DD-r²SCANH with spin-orbit coupling predicts that BaGe2O5 (space group Cmce) has a theoretical bandgap of 5.2 eV.
r²SCAN+rVV10 gives Mg4ZnSe5 (space group R3m) a formation enthalpy of -1.3 eV atom⁻¹.
DFT (PBEsol) gives Sc3As2S (space group Immm) a bulk modulus of 97 GPa.
r²SCAN, of the electrons alone, at long wavelengths gives Sr3Ga2O6 (space group I4/mmm) a double refraction of 0.080 and an optical refractive index of 1.949.
HSE06 hybrid DFT predicts that Ca2TmTaO6 (space group Imm2) (remark: 4f levels left out) has a theoretical bandgap of 5.0 eV.
When AgAlS2 (I-42d) is measured, the refractive index is 2.3 (chalcopyrite). r²SCAN+rVV10 with independent particles and HSE06's gap, at long wavelengths gives chalcopyrite AgAlS2 a static birefringence Δn (IPA) of 0.060 and a long-wavelength refractive index (IPA) of 2.28.
r2SCAN meta-GGA predicts that stannite-type Ag2FeSnS4 has a magnetic moment per atom of 0.0 μ_B/atom.
r2SCAN meta-GGA predicts that Cd4ZnS5 (space group R3m) has a formation enthalpy of -0.8 eV atom⁻¹.